DFT results

| crystal | space group | case | functional | remark | result |
|---|---|---|---|---|---|
| a-InZnO (In:Zn = 2:1) | - | Zn atom (bonded to 4 O at 1.93 to 1.98 Å), defect-free, quenched sample 2 | HSE06 on r²SCAN geometries | such values missed their lab check; a learned potential made the glass | ⁶⁷Zn quadrupolar coupling constant C_Q 12.3 MHz |
| the intermediate in the aqueous oxidation of the Si-Si bond of SiF-Si at a corner of a ten-atom cage cut from silicon and capped with H, as on a (111) face (a cluster model of silicon) by H2O2 | - | 3 further explicit waters, etchant at 1 mol/L, multistep oxidation; at this point: adduct | ωB97M-V/SMD//B3LYP-D4 | - | Si-Si Wiberg bond order (bond to the leaving group) 0.77; q_IAO(central Si) 0.72 e; leaving Si atom charge (IAO) 0.09 e; Wiberg bond index of the newly formed Si–O bond 0.62 |
| amorphous SiO2 with 4.1×10¹⁴ OH/cm² | - | reaction O-[C4H12NSi]* + Hf(NEtMe)4 → O-Hf(NEtMe)3* + [C4H12NSi]NEtMe (Hf(NEtMe)4 = tetrakis(ethylmethylamido)hafnium) at a full inhibitor layer of bis(dimethylamino)dimethylsilane (bound by SiMe2(NMe2)2 + H* → SiC4H12N* + C2H7N; 2.1 per nm²), less one molecule per cell,, 1.45 nm² cell, gas at 10 Pa | transition-state theory on r²SCAN+rVV10 | not checked against measurements; one patch of a glass that a learned potential made; the reference layer relaxed to a lower form; the slab has a lower form; with estimated vibrations | log10(ν / s⁻¹) of the reaction out of the adsorbed state at 250 °C 13.3; decadic logarithm of the rate coefficient in s⁻¹ for reaction out of the adsorbed state at 250 °C -5.5 |
| zincblende indium phosphide | #216 | Cu_{i} center, charge +1, no free-carrier scattering, 1e20 defects/cm³ | PBEsol (partly with r²SCAN force constants) + T-matrix and Boltzmann transport | the same calculation in r2SCAN missed its lab check on dopants that give free carriers; the defect's scattering is probably a little low; rough, as an atom is too loosely held to be harmonic | loss of lattice thermal conductivity (LTC) at 300 K 58 %; excess thermal resistivity at 300 K 28 m K/kW |